With r2SCAN, we obtain for a neutral Al vacancy in CuInAl4O8 (space group F-43m) (28-atom cell) a net spin moment of the cell of 3 μB and a largest spin moment on one atom of 0.787 μB.

With r2SCAN, we obtain for AgIn2Sr (space group Cmcm, #63) a density of states within about 0.4 eV of the Fermi level of 0.356 states/eV per atom.

With rev-vdW-DF2, we obtain for Ba2BiCa2SSb (space group I4mm, #107) (remark: doubtful) a hole mass (harmonic mean over directions) of 0.186 m_e.

Calculations on a neutral missing N atom (site 1 of 6) in GaIn2N6Sc3 (space group Amm2, #38) (24-site supercell, all Δμ = 0 relative to the elemental phases) with SevenNet-0+D3(BJ) (machine-learned potential) yield a defect formation energy of 2.86 eV.

With LDA, we obtain for a neutral missing Rh atom (8-fold site) in Al2CuRh3 (space group P4/mmm, #123) (24-atom supercell) a density of states within about 0.4 eV of the Fermi level of 0.515 states/eV per atom.

Calculations on an atomically thin sheet of MoS3SeTa (space group Cm, #8) (1-layer slab) with HSE06+D3(BJ) (remark: doubtful: it includes the strain energy of another functional's geometry) yield an energy of formation of -0.90 eV/atom.

With PBEsol, we obtain for a Pt atom occupying a Ge lattice site in alpha-quartz germanium oxide (space group P3121, #152) (on 1 of 9 sublattice sites) a net spin moment of the cell of 2 μB and a largest spin moment on one atom of 0.742 μB.

Calculations on a neutral Sc-on-Zn antisite defect in GaPtSc4Zn2 (space group R-3m, #166) (32-site supercell, all Δμ = 0 relative to the elemental phases) with PBEsol yield a defect formation energy of 1.43 eV.

Calculations on a Zr atom occupying a Bi lattice site (site 1 of 2) in Bi2Ca2O7 (space group Imma, #74) (on 1 of 8 sublattice sites) with LDA (remark: doubtful: it includes the strain energy of another functional's geometry) yield a substitution energy of -6.61 eV.

With r2SCAN, we obtain for NaGeP (space group P63mc) a theoretical smallest direct gap of 1.663 eV.

With PBEsol, we obtain for a S atom occupying a N lattice site (site 2 of 2) in CrNTa (space group P31m, #157) (on 1 of 9 sublattice sites) a substitution energy of 0.85 eV.

With HSE06, we obtain for GeRb2Se4Zn (space group I-42m, #121) a theoretical widest gap near the Fermi level of 2.797 eV and a theoretical gap between filled and empty levels of 2.797 eV.